formula	space group	theory	result
Al3InN2As2	P3m1, no. 156	MACE-MPA-0 (machine-learned potential)	lowest ω_opt(Γ) (< 0 if imaginary) 58.42 1/cm
In5Ga2As2Sb5	R3m, no. 160	r2SCAN	volume 31.5 Å³/atom